{"formula": "the reaction Ru(cymene)(chd)* + O* → Ru(cyclo[C(CH(CH3)2)CHCHC(CH2)CHCH])(chd)* + OH* on Ru(0001) precovered with 7.5 O per nm²", "case": "1.59 nm² cell, chd: 1,3-cyclohexadiene, cymene: p-cymene", "xc": "optB88-vdW//rev-vdW-DF2", "remark": "the same calculation in rev-vdW-DF2 missed its lab check on clean surfaces' barriers; it binds differently on the clean surface; the clean surface's cell may differ in width", "energy of the transition state less that on the clean surface, both relative to the gas [eV]": 1.11}
{"formula": "reaction MoO2(acac)2* → MoO(acac)2* + O* on Mo(110) precovered with 4.6 O per nm²", "case": "1.75 nm² cell, acac: acetylacetonate", "xc": "r2SCAN+rVV10//rev-vdW-DF2", "remark": "the same calculation in rev-vdW-DF2 missed its lab check on clean surfaces' barriers; the barrier may be too high, as the path starts above the reactants' lowest state; the saddle has no imaginary mode on a rigid slab; it binds differently on the clean surface", "energy of the transition state less that on the clean surface, both relative to the gas [eV]": 0.86}
{"formula": "the reaction CH3OH* → CH3* + OH* on Rh(211) precovered with 1.7 (EtCp) per nm²", "case": "1.78 nm² cell", "xc": "rev-vdW-DF2", "remark": "this method missed its lab check on clean surfaces' barriers; a lower path, on which other bonds change too, may exist; the clean surface's cell may differ in width", "energy of the transition state less that on the clean surface, both relative to the gas [eV]": 0.22}